Simulation summary

Pt2NiTe6 (P-31m) was studied in DFT-HSE06 (remark: doubtful: it includes the strain energy of another functional's geometry), where its formation enthalpy equals -0.42 eV atom⁻¹.

SrBi<sub>2</sub>S<sub>6</sub> (P-31m, #162) was studied in r2SCAN+D3(BJ), where its formation enthalpy equals -0.46 eV atom⁻¹.

Sc<sub>4</sub>BBi<sub>2</sub> (I4/mmm, #139) was studied in r2SCAN+SOC, where its formation enthalpy equals -0.73 eV atom⁻¹.

NbWMoSe<sub>6</sub> (Cm, #8) was studied in r2SCAN+D3(BJ)-ATM, where its formation enthalpy equals -0.78 eV atom⁻¹.

HgSiO3 (R-3c) was studied in DFT-r2SCAN, where its formation enthalpy equals -1.62 eV atom⁻¹.

Within DFT-PBEsol, Al<sub>6</sub>PAs<sub>3</sub>Sb<sub>2</sub> (Pm, #6) is found to have a formation enthalpy of -0.32 eV atom⁻¹.

Ta<sub>4</sub>Mo<sub>3</sub>Ir (Pmmm, #47) was studied in PET-OMAD-S (machine-learned potential), where its formation enthalpy equals -0.32 eV atom⁻¹.

θ-TaN (P-6m2) was studied in SevenNet-0 (machine-learned potential), where its formation enthalpy equals -1.03 eV atom⁻¹. In experiments on TaN (hexagonal), the formation enthalpy is -251 kJ/mol, or -1.3 eV/atom (298 K).

Within MS-PBEl, Nb<sub>2</sub>RhAu<sub>2</sub> (Immm, #71) (remark: doubtful: it includes the strain energy of another functional's geometry) is found to have a formation enthalpy of -0.32 eV atom⁻¹.

Within MS-PBEl, Ba<sub>2</sub>Mg<sub>4</sub>AgAuSi<sub>2</sub> (Amm2, #38) is found to have a formation enthalpy of -0.40 eV atom⁻¹.

Sc<sub>3</sub>AlTe<sub>6</sub> (R-3, #148) was studied in SevenNet-l3i5 (machine-learned potential), where its formation enthalpy equals -1.02 eV atom⁻¹.

Within WC, Ca3SnPb2Hg3O6Cl6 (Cm) (remark: doubtful: it includes the strain energy of another functional's geometry) is found to have a formation enthalpy of -1.68 eV atom⁻¹.